We ran HSE06 on r2SCAN geometries on an O atom (neighbours Ga at 1.86 Å (which has 4 O), Zn at 1.98 Å (4 O), Zn at 2.24 Å (4 O), In at 2.25 Å (5 O); 2.43 Å from the defect) at an O vacancy (charge +2; the missing O was bonded to 2 In, 1 Ga and 1 Zn; nearest metals Ga at 2.1 Å, In at 2.4 Å, Zn at 2.6 Å, In at 2.8 Å and Zn at 3.2 Å) in amorphous InGaZnO$_{4}$ (a-InGaZnO$_{4}$) (remark: such values missed their lab check; a learned potential made the glass; includes a lasting rearrangement of the glass) and found that its quadrupole coupling C_Q of ¹⁷O is 2.66 MHz and its field-gradient asymmetry η is 0.73. We ran HSE06 on r2SCAN geometries on an O atom (bonded to 3 In; to 4 In without the defect; 2.24 Å from the defect) at an O vacancy (charge 0; the missing O was bonded to 3 In and 1 Ga; nearest metals In at 1.5 Å, In at 1.9 Å, Ga at 2.4 Å, In at 2.8 Å and Zn at 3.2 Å) in amorphous In-Ga-Zn oxide (In:Ga:Zn = 2:1:1) (remark: such values missed their lab check; a learned potential made the glass; includes a lasting rearrangement of the glass) and found that its quadrupole coupling C_Q of ¹⁷O is 4.36 MHz. We ran HSE06 on r2SCAN geometries on an O atom (bonded to 3 In and 1 Ga; to 3 In without the defect; 3.05 Å from the defect) at interstitial H (charge +1; as a hydroxyl; nearest metals Ga at 2.3 Å, Zn at 2.5 Å, Zn at 2.9 Å, In at 3.0 Å and In at 3.1 Å) in amorphous oxide with a metal composition of In:Ga:Zn = 2:2:1 (remark: such values missed their lab check; a learned potential made the glass) and found that its quadrupole coupling C_Q of ¹⁷O is -1.56 MHz. We ran HSE06 on r2SCAN geometries on an O atom (bonded to 1 In, 2 Ga and 1 Zn; to 1 In and 3 Ga without the defect; 2.59 Å from the defect) at an O vacancy holding one H (charge -1; as H on metal; the missing O was bonded to 1 In, 2 Ga and 1 Zn; nearest metals Zn at 1.5 Å, Ga at 1.8 Å, Ga at 2.1 Å, Zn at 2.6 Å and In at 3.6 Å) in amorphous oxide with a metal composition of In:Ga:Zn = 2:3:1 (remark: such values missed their lab check; a learned potential made the glass; metals trap two of the electrons, and in HSE06 such forms are almost never as stable as charge +1; the sign means little, as η is near 1) and found that its quadrupole coupling C_Q of ¹⁷O is 4.62 MHz. We ran LAK on r2SCAN geometries on an O atom (bonded to 4 Zn; 3.04 Å from the defect) at an O vacancy holding two H (charge +2; as one H on metal and a hydroxyl; the missing O was bonded to 1 In, 1 Ga and 2 Zn; nearest metals Ga at 1.9 Å, Zn at 2.0 Å, Zn at 2.2 Å, In at 3.1 Å and Ga at 3.5 Å) in amorphous oxide with a metal composition of In:Ga:Zn = 1:3:6 (remark: such values missed their lab check; a learned potential made the glass) and found that its quadrupole coupling C_Q of ¹⁷O is 1.67 MHz. When an O atom (bonded to 1 In and 2 Ga; 2.79 Å from the defect) at interstitial H (charge -1; as H on metal; nearest metals In at 1.9 Å, In at 2.0 Å, Zn at 2.8 Å, In at 2.9 Å and Ga at 3.2 Å) in amorphous In-Ga-Zn oxide (In:Ga:Zn = 1:4:1) is calculated with LAK on r2SCAN geometries (remark: such values missed their lab check; a learned potential made the glass; usually not the lowest form at this charge), the quadrupole coupling C_Q of ¹⁷O is 4.20 MHz. When an O atom (bonded to 1 In and 3 Zn; 3.94 Å from the defect) at interstitial H (charge +1; as a hydroxyl; nearest metals Zn at 2.5 Å, In at 2.6 Å, In at 2.7 Å, In at 3.1 Å and Ga at 3.2 Å) in amorphous In-Ga-Zn oxide (In:Ga:Zn = 5:1:6) is calculated with HSE06 on r2SCAN geometries (remark: such values missed their lab check; a learned potential made the glass), the quadrupole coupling C_Q of ¹⁷O is 2.33 MHz. When an O atom (bonded to 1 In and 3 Zn at 1.96 to 2.23 Å) in amorphous In-Zn oxide (In:Zn = 1:3) (defect-free, quenched sample 4) is calculated with r²SCAN (remark: such values missed their lab check; a learned potential made the glass), the quadrupole coupling C_Q of ¹⁷O is -1.71 MHz and the field-gradient asymmetry η is 0.73.